Simulation summary

Formula, System, Method, Remark, Result
Al segregant at the O-terminated Cu(111)/α-Al₂O₃(0001) coincidence interface, "areal solute density 1/0.72 nm⁻², commensurate 13:4 surface cells, θ = 13.9°, ε(Al₂O₃) = -4.2%, -4.2%", RPBE, "the same calculation in r2SCAN missed its lab check; an idealized interface, with no sites tried inside the Al2O3; a lower, rearranged form isn't counted; the host has moments that may be an artifact; the fracture surfaces are metastable; the conductor would break within itself first; the bare oxygen-rich face may have a lower form", "change in ideal work of separation per segregant atom, Rice-Wang thermodynamic model, segregant on the Cu fracture surface (negative if embrittling) 4.09 eV"
F at the coincidence interface of Cu(111) with N-terminated WC-type TaN(0001), "one solute atom per 0.66 nm², matched at 4:3 surface cells, rotated by 30°, TaN strained by -0.6% and -0.6%", DFT-r2SCAN, "this method missed its lab check; an idealized interface, with no sites tried inside the TaN; the fracture surfaces are metastable; the host has moments that may be an artifact", "change in ideal work of separation per segregant atom, Rice-Wang thermodynamic model, segregant on the Cu fracture surface (negative if embrittling) -1.77 eV; W_sep(segregated) − W_sep(clean), solute on the Cu free surface -0.43 J m-2"
Zn at the Σ9 (111)/(1̄1̄5) asymmetric [11̄0] tilt boundary of an fcc Cu bicrystal, area per solute atom of 1.00 nm², DFT-r2SCAN, only its sign was checked against measurements, "Δ(2γ_int) per solute atom in the Rice-Wang model, solute in the as-cleaved position (negative = embrittling) -0.12 eV; Δ(2γ_int), solute left at its as-cleaved site -0.02 J m-2"
Ti-for-Ru substitution at the Σ5 (210)[001] symmetric tilt grain boundary in RuAl of CsCl type, area per solute atom of 1.19 nm², DFT-PBEsol, not checked against measurements, "ΔW_sep per solute atom (Rice-Wang), solute at the most stable site of either fracture surface, negative for embrittlement -0.46 eV"
sigma-5 (210)[001] symmetric tilt grain boundary in fcc Rh with Nb impurity, area per solute atom of 0.81 nm², DFT-r2SCAN, only its sign was checked against measurements; the host has moments that may be an artifact, "ΔW_sep per solute atom (Rice-Wang), solute at the most stable site of either fracture surface, negative for embrittlement -0.19 eV; ΔW_sep (solute at its lowest-energy fracture-surface site) -0.04 J m-2"
Al segregant at the N-terminated Mo(110)/WC-type TaN(0001) coincidence interface, "areal solute density 1/1.05 nm⁻², commensurate 15:14 surface cells, θ = 0.4°, ε(TaN) = 1.4%, -0.7%", RPBE, "the same calculation in r2SCAN missed its lab check; an idealized interface, with no sites tried inside the TaN; the fracture surfaces are metastable", "change in ideal work of separation per segregant atom, Rice-Wang thermodynamic model, segregant on the Mo fracture surface (negative if embrittling) -0.85 eV"
Fe-doped Σ5 (210)[001] symmetric tilt grain boundary of bcc Mo, area per solute atom of 0.89 nm², DFT-PBEsol, only its sign in r2SCAN was checked against measurements, "ΔW_sep per solute atom (Rice-Wang), solute at the most stable site of either fracture surface, negative for embrittlement 0.24 eV"
interstitial H at the coherent interface of C54 TiSi2(001) with O-terminated α-quartz SiO2(0001), "area per solute 0.59 nm², commensurate at 1:1 surface cells, twist angle of 0.1°, in-plane strains of -2.9% and -3.4% in SiO₂, lattice axes labelled a < b < c", RPBE, "the same calculation in r2SCAN missed its lab check; an idealized interface, with no sites tried inside the SiO2; the fracture surfaces are metastable; the host has moments that may be an artifact; the conductor would break within itself first; the bare oxygen-rich face may have a lower form", "ΔW_sep per solute atom (Rice-Wang), solute on the TiSi₂ fracture surface, negative for embrittlement -1.03 eV"